bare Ir(111), surface Ir atom (bonded to H and 9 Ir; level with the adsorbate-free surface's top heavy atom) beside intact adsorbed SiH2(NEt2)2, coverage 0.63 per nm² by r2SCAN on r2SCAN+rVV10 geometries (remark: at best metastable, as a reacted form is lower) → Bader charge on Ir in the ground state -0.06 e, Bader charge of Ir with the core hole (hole charge included) -0.21 e